Computed values

With r2SCAN on r2SCAN+rVV10 geometries, we obtain for a C atom (in CH3Cl2Si; bonded to 3 H and Si) of reacted SiMeCl3 (split into CH3Cl2Si (on Si and Ti) and Cl (on Ti)) on pristine C54 TiSi2(001) (surface concentration Γ = 0.64 nm⁻²) (remark: the thin slab distorts; the surface is metastable, as it has a lower form; other products may be lower; a charge-transfer final state, so the main line may lie higher) a Bader charge of C (with the core hole, counting its charge) of -1.40 e and an adsorbate's gain of Bader electrons with the core hole (which overstates the charge transfer) of 0.52. Calculations on the recoil ejection of Cl from the surface of initially clean Al(110) with 4.4 Cl atoms added per nm² (4.973 eV primary knock-on atom Cl in the topmost position, 1 Cl–Al bond to the slab, directed along the normal toward vacuum, 0.90 nm² cell, 0 K, one simulation) with r2SCAN molecular dynamics yield a kinetic energy of the Cl along the normal (at 10.17 fs) of 4.17 eV, a kinetic energy of the Cl along the normal (at 22.26 fs) of 3.06 eV, a kinetic energy of the Cl along the normal (at 36.47 fs) of 2.17 eV, a kinetic energy of the Cl along the normal (at 50.37 fs) of 1.61 eV, a kinetic energy of the Cl along the normal (at 70.02 fs) of 1.13 eV and a kinetic energy of the Cl along the normal (at 92.87 fs) of 0.85 eV. Calculations on an O atom (bonded to 1 In and 2 Zn; 2.74 Å from the defect) at interstitial H (charge +1; as a hydroxyl; nearest metals In at 2.4 Å, Zn at 2.4 Å, In at 2.7 Å, Zn at 2.7 Å and In at 2.7 Å) in In-Zn-O in the amorphous phase (In:Zn at. ratio 1:1) with LAK on r2SCAN geometries (remark: such values missed their lab check; a learned potential made the glass) yield a quadrupole coupling C_Q of ¹⁷O of 2.03 MHz. Calculations on a shorted capacitor of wurtzite ZnO (0001) between Re(0001) electrodes (8 cation planes thick, hcp Re strained to fit the film, single domain) with r2SCAN+rVV10 (remark: not checked against measurements; an interface reacted; a band edge is near the Fermi level in r2SCAN+rVV10, so carriers may spill into the film) yield an out-of-plane electric field in the film (negative if it opposes the polarization) of 4.5 MV/cm. With r²SCAN, we obtain for the vacancy–N complex (V_O–N_O) in rutile germanium dioxide (charge -1, C1 symmetry, local vibrational mode: the only one) (remark: its lab check passed, but had no case like this) a harmonic wavenumber of 970 cm-1, a harmonic wavenumber (¹⁵N in place of ¹⁴N at the defect's N) of 944 cm-1 and a harmonic wavenumber (¹⁸O in place of ¹⁶O at a nearby O) of 966 cm-1. Calculations on As-site Ge at the 30° B-core Shockley partial in boron arsenide (BAs) (F-43m, No. 216) (Burgers vector 1/6⟨112⟩, line along ⟨110⟩, glide plane (111), core structure: glide set, with its core atoms paired along the line, one defect per 13.5 Å of line) with HSE06 on r2SCAN geometries (remark: the same calculation in r2SCAN missed its lab check in Si; only the best place tried, as it's hardly bound or is repelled; includes the potential of a charged line, which depends on the cell) yield a binding energy to the dislocation (positive if they attract, charge -1) of -0.04 eV. Calculations on an extra Sb atom in amorphous Ni50Ta50 (relaxed from the largest voids, mean over sites) with RPBE on r2SCAN geometries (remark: not checked against measurements; a learned potential made the glass) yield a solution energy (against bulk Sb) of 0.69 eV. Calculations on Be on B's site next to Si on B's site in BN (F-43m) (in its lowest form at each charge) with HSE06 (remark: not checked against measurements) yield a change in formation energy at a hydrostatic volume change of -1.5% (charge 0) of 345 meV, a change in formation energy at a hydrostatic volume change of +1.5% (charge 0) of -338 meV, a change in formation energy at -2% biaxial strain in the (001) plane in the most favourable orientation (charge 0) of 674 meV, a change in formation energy at +2% biaxial strain in the (001) plane in the most favourable orientation (charge 0) of -726 meV, a change in formation energy at -1% strain under uniaxial stress along [110] in the most favourable orientation (charge 0) of 162 meV and a change in formation energy at +1% strain under uniaxial stress along [110] in the most favourable orientation (charge 0) of -190 meV. With rev-vdW-DF2//r2SCAN+rVV10, we obtain for the reaction O-H* + TiCl4 → O-TiCl3* + HCl (first ligand exchange) on hydroxyl-covered (0001) face of hexagonal La2O3 with an areal density of 10.0 OH nm⁻² (slab model with a 1.20 nm² lateral cell) (remark: not checked against measurements) a reaction energy (from the separated reactants to the separated products) of -1.35 eV, a reaction energy (from the separated reactants to the separated products, at the best site found) of -2.06 eV, a reaction energy (from the separated reactants to the adsorbed products, before desorption) of -1.47 eV and a desorption energy of the gaseous product of 0.13 eV. Calculations on the product complex (PC) for the abstraction RuCl4(g) + CH3(g) → RuCl3(g) + CH3Cl(g) (total electron spin 1/2) with ωB97M-V//ωB97X-D3(BJ) (remark: not checked against measurements; a ground state's spin is unsure) yield an enthalpy at 298 K relative to the separated reactants of -149.9 kJ/mol. Calculations on a C atom (bonded to H, 2 C and Ni; one of 6 alike) of intact adsorbed NiCp2 on clean Si-Co-Si trilayer-terminated CoSi2(111) (surface concentration Γ = 0.91 nm⁻²) with RPBE ΔSCF on r2SCAN+rVV10 geometries (remark: its lab check passed, but had no case like this; partly dissociated, with a bond stretched by over 18%) yield a core-level C 1s binding energy (from the Fermi level, calibrated to one measured line) of 284.28 eV. With r2SCAN+rVV10, we obtain for polar orthorhombic (Pca21) ZrO2 with Sr on 6.25% of the cation sites and W on 6.25% of the cation sites (stress-free, one quasi-random Zr28Sr2W2O64 cell, uniform polarization reversal through the tetragonal structure) (remark: not checked against measurements) an energy of the reversed state relative to the start, with the dopants left in place of -12.0 meV per formula unit and a spontaneous polarization (half the charge switched along c) of 50.6 μC/cm². With HSE06, we obtain for the vacancy–Se complex (V_P–Se_P) in ZB indium phosphide (+1 charge state, S = 1/2, symmetry close to C1) (remark: this charge is never the stable one) a net spin on all the In atoms of 0.66 electrons, a net spin on all the P atoms of 0.32 electrons and a net spin on all the Se atoms of 0.02 electrons. With DD-PBE0 on HSE06 geometries, we obtain for the Nb–Al complex (Nb_Hf–Al_Hf) in monoclinic hafnium oxide (P21/c, No. 14) (charge -1, spin 1/2, about C1 symmetry, nucleus: Nb with 7 O at 2.02 to 2.25 Å, part of the defect and with the most spin) (remark: not checked against measurements) a quadrupole coupling eQVzz/h of ⁹³Nb of 113 MHz. With LC-ωPBE-D3(BJ)/SMD//B3LYP-D4, we obtain for the aqueous oxidation of the Si-Si bond of SiH(OSiH3)2-SiH3 (a cluster model of silicon's native oxide) by H2SO5 (3 more explicit waters, c(etchant) = 1 mol/L, etchant preassembled, oxidation in one step) (remark: this method missed its lab check) a Gibbs energy of the reactant complex relative to the separated reactants (25 °C) of 26.5 kJ/mol, a Gibbs energy of the transition state relative to the separated reactants (2 Si-O bonds form, Si-Si breaks, O-O breaks and 2 H transfers, 25 °C) of 96.2 kJ/mol and a Gibbs energy of the product complex relative to the separated reactants (25 °C) of -521.3 kJ/mol. Calculations on a Zn atom (bonded to 3 O and 1 H; to 4 O without the defect; 1.74 Å from the defect) at an O vacancy holding two H (charge +2; as one H on metal and a hydroxyl; the missing O was bonded to 1 In and 2 Zn; nearest metals Zn at 1.9 Å, Zn at 2.0 Å, In at 2.2 Å, Zn at 2.7 Å and Zn at 3.1 Å) in amorphous indium gallium zinc oxide with an atomic ratio of In:Ga:Zn = 5:1:6 with HSE06 on r2SCAN geometries (remark: such values missed their lab check; a learned potential made the glass) yield a quadrupole coupling C_Q of ⁶⁷Zn of -31.6 MHz.